Q: What does RPBE on rescaled r2SCAN geometries give for the Fᵢ defect in Rh (Fm3̄m, no. 225) (under 1 bar of F2, if no compound forms) (remark: not checked against measurements)?
A: The base-10 logarithm of the solid solubility of fluorine at 100 °C in atoms per matrix atom is -42.8, the base-10 logarithm of the solid solubility of fluorine at 400 °C in atoms per matrix atom is -25.7 and the base-10 logarithm of the solid solubility of fluorine at 800 °C in atoms per matrix atom is -17.7.

Q: What does HSE06 on r2SCAN geometries give for an O atom (bonded to 1 In, 1 Ga and 1 Zn; to 1 In, 1 Ga and 2 Zn without the defect; 2.23 Å from the defect) at an O vacancy (charge 0; the missing O was bonded to 1 In, 2 Ga and 1 Zn; nearest metals Ga at 1.7 Å, Zn at 1.8 Å, In at 2.4 Å, Ga at 2.5 Å and Ga at 3.4 Å) in low-density a-InGaZnO₄ model with ρ = 5.53 g·cm⁻³ (remark: such values missed their lab check; a learned potential made the glass)?
A: The ¹⁷O quadrupolar coupling constant C_Q is 5.24 MHz.

Q: What does r²SCAN give for the Moᵢ defect in hexagonal GaN (net spin 3 μB at charge +3 and 2 μB at charge +2) (remark: from an extrapolated curve; such barriers missed their lab check, and real ones can be far lower)?
A: The classical electron capture barrier at charge +3 from the configuration coordinate diagram is 0.19 eV.

Task: estimate the B2GP-PLYP-D3(BJ)//ωB97X-D3(BJ) result for dissociative electron attachment to gas-phase SeO₂Br yielding SeO₂⁻ + Br (remark: not checked against measurements).
Answer: Eth (thermochemical, 0 K) -1.77 eV